Computed values

With r2SCAN+rVV10, we obtain for SrMgN(010) [Cmcm] (Sr termination above N) a surface energy of 0.42 J/m2.
Calculations on LaCrS₃(100) [Pnma] (S termination above La, from the bulk band edges) with HSE06 yield an ionization potential of 5.71 eV.
Calculations on Ca₄PdO₆(011̄2) [R3̄c] (half a plane of Ca termination above O, from the bulk band edges) with HSE06 yield an electron affinity of 0.74 eV.
With DD-RSH-CAM, we obtain for a hafnium atom occupying an aluminum lattice site in w-aluminium nitride (remark: further charges may be stable) a zero phonon line (hole capture at charge 0) of 5.62 eV, a relaxation energy (hole capture at charge 0) of 1.00 eV, a mean phonon energy (hole capture at charge 0) of 74 meV, a lower bound on the Huang Rhys factor (hole capture at charge 0) of 13.4, a classical barrier to nonradiative capture (hole capture at charge 0) of 5.37 eV and an emission peak if radiative (hole capture at charge 0) of 4.63 eV.
With r2SCAN, we obtain for UGeS(101) [P4/nmm] (S termination above Ge) a work function of 4.54 eV.
With r2SCAN, we obtain for the (110) surface of zinc-blende GeSi [F-43m] (ending in GeSi over GeSi) an outer atoms move out from slab middle (Ge) of 0.27 Å and an outer atoms move out from slab middle (Si) of -0.50 Å.
Calculations on a native calcium interstitial in calcium metavanadate [C2/m] with r2SCAN with HSE06 band edges (remark: further charges may be stable) yield a unpaired electrons (charge +2) of 0.00 and a unpaired electrons (charge +1) of 1.
With r2SCAN, we obtain for migration of the ruthenium interstitial in rhombohedral lithium metatantalate [R3c] (net charge +4, unpaired electrons: 2) (remark: In r2SCAN the search met a form with two or more host atoms on other elements' sites, 1.9 eV under the path's top) a migration barrier (in all three dimensions) of 3.15 eV.
With r2SCAN with HSE06 band edges, we obtain for a nitrogen atom occupying an oxygen lattice site in La₂Zn₂O₅ [Pnma] (Wyckoff position 4c at (0.4, 0.25, 0.88)) (remark: further charges may be stable) a unpaired electrons (charge 0) of 1 and a unpaired electrons (charge -1) of 0.00.
Calculations on Ba₂MnTeO₆(110) [Fm3̄m] (2 O termination above Ba₂MnTeO₂, from the bulk band edges) with r2SCAN+U yield an ionization potential of 5.28 eV.
Calculations on hydrogen in an interstitial position next to a nitrogen atom occupying an oxygen lattice site in indium gallium zinc oxide [P2/m] (modeled as an ordered alloy) with HSE06 (remark: N_O–H_i(+5) may not be converged) yield a transition level above valence band (+5/0) of 0.68 eV and a transition level below conduction band (+5/0) of 2.30 eV.
With r2SCAN, we obtain for MgAg₂In(111) [Fm3̄m] (half a plane of In termination above Ag) a work function of 4.40 eV.
With HSE06, we obtain for P on N's site next to interstitial Ga in wurtzite GaN [P63mc] (remark: shallow levels aren't counted) a highest stable charge of 3 e and a lowest stable charge of 1 e.
Calculations on the (10-11) surface of Sc7P3 [P63mc] (ending in Sc over 2 Sc and Sc2P2 and, on the other side, ending in P over 2 Sc) with r2SCAN yield a mean surface energy of 1.32 J/m² and a mean tensile surface stress averaged over directions of 1.0 N/m.
Calculations on an oxygen vacancy next to a strontium atom occupying a hafnium lattice site in o-hafnium(IV) oxide [Pca2₁] with PBE0 (remark: the host may rearrange around Sr_Hf–v_O(+2)) yield a transition level above valence band (+2/0) of 1.06 eV.
Calculations on cubic perovskite rubidium nickel trifluoride(210) (half a plane of RbF termination above NiF₂) with r2SCAN+U yield a moment within spheres of topmost atoms (Ni) of 1.65 μB.
With HSE06, we obtain for a tellurium atom occupying an arsenic lattice site in Ti₂Rh₂SbAs [Pm] (Wyckoff position 1b at (0.62, 0.5, 0.37)) a transition level above valence band (+1/0) of 1.21 eV and a transition level below conduction band (+1/0) of 0.29 eV.
Calculations on MnSc₂Se₄(100) [Fd3̄m] (half a plane of Mn termination above Sc₂Se₄, from the bulk band edges) with HSE06 yield an electron affinity of 4.16 eV.
Calculations on the (110) surface of BaGaAlSe4 [P4/nbm] (ending in half a plane of Ba over Se, from the bulk band edges) with HSE06 yield an ionization potential of 4.55 eV.
With r2SCAN, we obtain for La₅Sn₃(101̄0) [P6₃/mcm] (Sn termination above La) an outer atoms move out from slab middle (Sn) of -0.10 Å.
With r2SCAN+rVV10, we obtain for Pb₂HgCrO₆(010) [P1̄] (O termination above O and CrO, from the bulk band edges) an electron affinity of 4.47 eV.
With r2SCAN, we obtain for Cu₂InAlS₄ [I4̄2m] a volume of 19.7 Å³/atom.
Calculations on F on O's site in Sr2ZnSi2O7 [P-421m] (site 4e at 0.36 0.86 0.74) with r2SCAN with HSE06 band edges yield an emission width at 300 K (hole capture at charge -1) of 0.83 eV.
Calculations on α-stannous sulfide(101) [Pnma] (Sn termination above Sn and S, from the bulk band edges) with r2SCAN+rVV10 yield an electron affinity of 3.78 eV. In experiments on SnS (Pnma), the electron affinity is 3.65 eV (single crystal, 300 K, XPS and IPES).
Calculations on HfZr₃O₈ [I4̄2m] with r2SCAN yield a nearest neighbours (Hf–O) of 2.06 Å and a nearest neighbours (Zr–O) of 2.07 Å.
With r2SCAN+rVV10, we obtain for Tb₆FeBi₂(101̄0) [P6̄2m] (Tb termination above Bi and Tb) a work function of 3.20 eV.
Calculations on BeSiP₂(110) [I4̄2d] (BeSiP₂ termination above BeSiP₂) with r2SCAN yield an outer atoms move out from slab middle (Be) of -0.39 Å and an outer atoms move out from slab middle (Si) of -0.41 Å.
With r2SCAN, we obtain for a dilute Si impurity in ditungsten nitride [P6₃/mmc] (remark: it replaces W; with a chemical potential of 0.0 eV for the replaced atom) a heat of solution from its element of 1.09 eV.
Calculations on Rh₅Ga₂As(010) [Pbam] (half a plane of RhAs termination above Rh) with r2SCAN yield a tensile surface stress averaged over directions of 2.6 N/m.
Calculations on the (100) surface of SrTi(PO4)2 [C2/c] (ending in half a plane of Sr over O) with r2SCAN yield an outer atoms move out from slab middle (Sr) of -0.34 Å.
With r2SCAN+rVV10, we obtain for a neutral niobium vacancy in NbNiTe₅ [Cmcm] (niobium chemical potential at its upper limit) a formation energy of 4.31 eV.
With HSE06, we obtain for hydrogen in an interstitial position next to a magnesium atom occupying an aluminum lattice site in theta-aluminum(III) oxide (remark: shallow levels aren't counted) a highest stable charge of 1 e and a lowest stable charge of -2 e.